DFT results

Calculations on the (O_C–O_C) defect complex in 4H-SiC (space group P6_3mc) (4H host, defect of charge +2 at the C site having 4 Si atoms between 1.88 and 1.90 Å away) with r2SCAN meta-GGA yield a C Bader charge (one atom, 4.3 Å from the defect center) of -2.73 e.
With r²SCAN on r²SCAN+rVV10 geometries, we obtain for a C atom (in a molecule with no bond to the surface; bonded to 2 C and S) of intact adsorbed PhSH on a-SiO2 functionalized with OH at 4.1 groups/nm² (coverage = 0.69/nm2) (remark: one small patch, and a learned potential made the glass; the surface is metastable, as it has a lower form) a ground-state q_Bader(C) of -0.26 e, a Bader atomic charge q(C) in the core-hole final state, hole charge counted of -1.25 e and a core-hole-induced increase in the adsorbate's Bader electron count (overestimates CT) of 0.07.
Calculations on a C atom (in CH3Al; bonded to 3 H and Al) of reacted AlHMe2 (split into CH4Al (on O and Ru) and CH3 (on Ru)) on Ru(0001)-(2×2) with 0.25 ML of O in hcp sites (coverage = 0.99/nm2) with r²SCAN on r²SCAN+rVV10 geometries (remark: other products may be lower; the hole is probably overscreened in this small cell) yield a Bader atomic charge q(C) in the core-hole final state, hole charge counted of -1.38 e and a core-hole-induced increase in the adsorbate's Bader electron count (overestimates CT) of 0.49.
With r2SCAN meta-GGA, we obtain for the C_O defect in monoclinic HfO2 (charge -2, on the O site with 4 Hf at 2.14 to 2.25 Å, atom: C with 4 Hf at 2.10 to 2.15 Å and 2 O at 2.63 to 2.68 Å, part of the defect) a C Bader charge q (ground state) of -1.83 e.
Calculations on a C atom (in a molecule with no bond to the surface; bonded to H, O and 2 C) of intact adsorbed iPrOH on silicon (100) surface (2×1) whose dimers each carry one hydrogen atom and one OH group, with all the groups on the same side of the row (coverage = 0.85/nm2) with r²SCAN on r²SCAN+rVV10 geometries yield a ground-state q_Bader(C) of 0.51 e, a Bader atomic charge q(C) in the core-hole final state, hole charge counted of -0.60 e and a core-hole-induced increase in the adsorbate's Bader electron count (overestimates CT) of 0.08.
Calculations on a C atom (bonded to 2 H and C, and to 3 Mo of the surface) of intact adsorbed (2,4-dimethylpentadienyl)(ethylcyclopentadienyl)ruthenium on bare Mo(110) (coverage 0.89 per nm²) with r²SCAN on r²SCAN+rVV10 geometries (remark: partly dissociated, with a bond stretched by over 18%) yield a ground-state q_Bader(C) of -0.49 e, a Bader atomic charge q(C) in the core-hole final state, hole charge counted of -1.22 e and a core-hole-induced increase in the adsorbate's Bader electron count (overestimates CT) of 0.75.
Calculations on a C atom (in C2H6Al; bonded to 3 H and Al; C-Al 1.96 Å) of reacted AlMe2Cl (split into C2H6Al (on O) and Cl (on Zn)) on (0001)-oriented wurtzite-phase ZnO, surface-hydroxylated to 5.6 bridging OH groups/nm² (coverage = 0.92/nm2) with r²SCAN on r²SCAN+rVV10 geometries (remark: the slab has an unscreened polarization field; other products may be lower) yield a ground-state q_Bader(C) of -0.71 e, a Bader atomic charge q(C) in the core-hole final state, hole charge counted of -1.35 e and a core-hole-induced increase in the adsorbate's Bader electron count (overestimates CT) of 0.13.
With r²SCAN on r²SCAN+rVV10 geometries, we obtain for a C atom (in C2H5Zn; bonded to 3 H and C) of reacted ZnEt2 (split into C2H5Zn (on O) and C2H5 (on Al)) on amorphous Al2O3 with 7.2 OH per nm² (coverage 0.45 per nm²) (remark: one small patch, and a learned potential made the glass; the surface is metastable, as it has a lower form; other products may be lower) a ground-state q_Bader(C) of 0.02 e, a Bader atomic charge q(C) in the core-hole final state, hole charge counted of -1.08 e and a core-hole-induced increase in the adsorbate's Bader electron count (overestimates CT) of 0.12.
With r²SCAN on r²SCAN+rVV10 geometries, we obtain for a C atom (bonded to 3 H and C; 3.4 Å above the adsorbate-free surface's top heavy atom) of intact adsorbed AlEt3 on bare, unpassivated (001) surface of the C54 polymorph of TiSi2 (coverage = 0.64/nm2) (remark: the thin slab distorts; the surface is metastable, as it has a lower form) a ground-state q_Bader(C) of 0.03 e, a Bader atomic charge q(C) in the core-hole final state, hole charge counted of -1.10 e and a core-hole-induced increase in the adsorbate's Bader electron count (overestimates CT) of 0.37.
Calculations on a C atom (in C9H24HfN3; bonded to 2 H, N and C; one of 3 alike) of the adsorbed product of the step O-H* + Hf(NEtMe)4 → O-Hf(NEtMe)3* + HNEtMe on germanium (100) surface (2×1) whose dimers each carry one hydrogen atom and one OH group, with all the groups on the same side of the row (coverage = 0.78/nm2) with r²SCAN on r²SCAN+rVV10 geometries (remark: the product may have lower forms) yield a ground-state q_Bader(C) of 0.43 e, a Bader atomic charge q(C) in the core-hole final state, hole charge counted of -0.71 e, a core-hole-induced increase in the adsorbate's Bader electron count (overestimates CT) of 0.11 and a range of initial-state C 1s core-level shifts among like atoms (max − min) of 0.27 eV.
With r2SCAN meta-GGA, we obtain for the C-N pair (interstitial C and interstitial N) in CuAl2 (space group I4/mcm) (θ phase structure, 96-site supercell, 3.47 Å apart, sharing 1 host neighbour, C beside 5 Al, N beside 4 Al) (remark: leaves out electrons at density maxima between the atoms) a C Bader charge of -2.90 e and a N Bader charge of -2.41 e.
Calculations on a C atom (in C2H5Ga; bonded to 2 H, C and Ga) of reacted GaEt3 (split into C2H5Ga (on Ir and O), C2H5 (on O) and C2H5 (on Ir)) on p(2×2)-O/Ir(111) (0.25 ML, fcc hollow) (coverage = 0.98/nm2) with r²SCAN on r²SCAN+rVV10 geometries (remark: other products may be lower) yield a ground-state q_Bader(C) of -0.33 e, a Bader atomic charge q(C) in the core-hole final state, hole charge counted of -1.16 e and a core-hole-induced increase in the adsorbate's Bader electron count (overestimates CT) of 0.65.
With r²SCAN on r²SCAN+rVV10 geometries, we obtain for a C atom (bonded to H and 2 C, and to 2 W of the surface; one of 2 alike) of intact adsorbed pyrrole on W(110) (clean surface) (coverage = 0.88/nm2) a ground-state q_Bader(C) of -0.36 e, a Bader atomic charge q(C) in the core-hole final state, hole charge counted of -1.20 e and a core-hole-induced increase in the adsorbate's Bader electron count (overestimates CT) of 0.81.
With r²SCAN on r²SCAN+rVV10 geometries, we obtain for a C atom (bonded to 2 H and 2 C) of gaseous trimethoxy(propyl)silane (Si(nPr)(OMe)3) (isolated molecule) a ground-state q_Bader(C) of 0.07 e and a Bader atomic charge q(C) in the core-hole final state, hole charge counted of -1.05 e.
With r²SCAN on r²SCAN+rVV10 geometries, we obtain for a C atom (bonded to 3 H and C) of intact adsorbed acetic acid on pristine TiN(100) (coverage = 0.86/nm2) (remark: the hole is probably overscreened in this small cell; a charge-transfer final state, so the main line may lie higher) a Bader atomic charge q(C) in the core-hole final state, hole charge counted of -1.17 e and a core-hole-induced increase in the adsorbate's Bader electron count (overestimates CT) of 0.83.
Calculations on a C atom (in C6H18N3Ti; bonded to 3 H and N; one of 6 alike) of the adsorbed product of the step O-H* + Ti(NMe2)4 → O-Ti(NMe2)3* + HNMe2 on a-Ta2O5 functionalized with OH at 4.7 groups/nm² (coverage = 0.79/nm2) with r²SCAN on r²SCAN+rVV10 geometries (remark: one small patch, and a learned potential made the glass; the surface is metastable, as it has a lower form; the product may have lower forms) yield a ground-state q_Bader(C) of 0.43 e, a Bader atomic charge q(C) in the core-hole final state, hole charge counted of -0.73 e, a core-hole-induced increase in the adsorbate's Bader electron count (overestimates CT) of 0.14 and a range of initial-state C 1s core-level shifts among like atoms (max − min) of 0.49 eV.
Calculations on a C atom (in C8H24N4Ta; bonded to 3 H and N; one of 8 alike) of reacted Ta(NMe2)5 (split into C8H24N4Ta (on Rh) and C2H6N (on Rh)) on Rh(111) (clean surface) (coverage = 1.01/nm2) with r²SCAN on r²SCAN+rVV10 geometries (remark: other products may be lower) yield a ground-state q_Bader(C) of 0.39 e and a range of initial-state C 1s core-level shifts among like atoms (max − min) of 0.24 eV.
With r²SCAN on r²SCAN+rVV10 geometries, we obtain for a C atom (bonded to 2 F, and to O and Mg of the surface) of intact adsorbed CF2 on pristine MgO(100) (coverage = 0.71/nm2) (remark: at best metastable, as a reacted form is lower) a ground-state q_Bader(C) of 1.09 e, a Bader atomic charge q(C) in the core-hole final state, hole charge counted of 0.58 e and a core-hole-induced increase in the adsorbate's Bader electron count (overestimates CT) of 0.78.
Calculations on a C atom (in C13H17HfO; bonded to 3 H and C; one of 2 alike) of the adsorbed product of the step N-H* + Hf(MeCp)2Me(OMe) → N-Hf(MeCp)2(OMe)* + CH4 on (0001) surface of β-Si3N4 with NH2 and NH coverages of 6.0 and 6.0 nm⁻² (coverage = 0.67/nm2) with r²SCAN on r²SCAN+rVV10 geometries (remark: the product may have lower forms) yield a ground-state q_Bader(C) of 0.05 e, a Bader atomic charge q(C) in the core-hole final state, hole charge counted of -1.12 e, a core-hole-induced increase in the adsorbate's Bader electron count (overestimates CT) of 0.10 and a range of initial-state C 1s core-level shifts among like atoms (max − min) of 0.18 eV.
Calculations on a C atom (in C5CrO5; bonded to O and Cr, and to Ni of the surface) of reacted Cr(CO)6 (split into C5CrO5 (on Ni and Si) and CO (on Ni)) on bare, unpassivated NiSi(010) (space group No. 62, Pnma setting, b shortest) (coverage = 0.89/nm2) with r²SCAN on r²SCAN+rVV10 geometries (remark: the thin slab distorts; the surface is metastable, as it has a lower form; other products may be lower) yield a ground-state q_Bader(C) of 0.80 e, a Bader atomic charge q(C) in the core-hole final state, hole charge counted of 0.13 e and a core-hole-induced increase in the adsorbate's Bader electron count (overestimates CT) of 0.98.
Calculations on a C atom (bonded to 3 H and N; one of 2 alike) of intact adsorbed 1,3-dimethylimidazol-2-ylidene on Cu(111) (clean surface) (coverage = 1.14/nm2) with r²SCAN on r²SCAN+rVV10 geometries yield a ground-state q_Bader(C) of 0.30 e.
With r²SCAN (VASP), we obtain for substitutional C on the Ga site at the (111) extrinsic stacking fault in GaAs (space group F-43m) (defect charge of +1) a QTAIM charge of C in the site adjacent to the fault plane of -0.8 e, a minimum C–As separation for the site nearest the fault plane of 2.114 angstrom, a C off-site displacement (site nearest the fault plane) of 0.00 angstrom, a net atomic charge of C from Bader analysis, far from the fault of -0.8 e, a smallest carbon–arsenic separation well away from the fault of 2.117 angstrom and an off-center displacement of C far from the fault of 0.00 angstrom.
With r²SCAN on r²SCAN+rVV10 geometries, we obtain for a C atom (bonded to 3 H and C; one of 2 alike) of intact adsorbed acetylacetone (enol) on bare Co(0001) (coverage 1.19 per nm²) a ground-state q_Bader(C) of -0.01 e, a Bader atomic charge q(C) in the core-hole final state, hole charge counted of -1.12 e, a core-hole-induced increase in the adsorbate's Bader electron count (overestimates CT) of 0.62 and a range of initial-state C 1s core-level shifts among like atoms (max − min) of 0.19 eV.
With r²SCAN on r²SCAN+rVV10 geometries, we obtain for a C atom (bonded to 2 F and 2 C; one of 4 alike) of gaseous octafluorocyclobutane (C4F8) (isolated molecule) a ground-state q_Bader(C) of 1.30 e and a Bader atomic charge q(C) in the core-hole final state, hole charge counted of 0.41 e.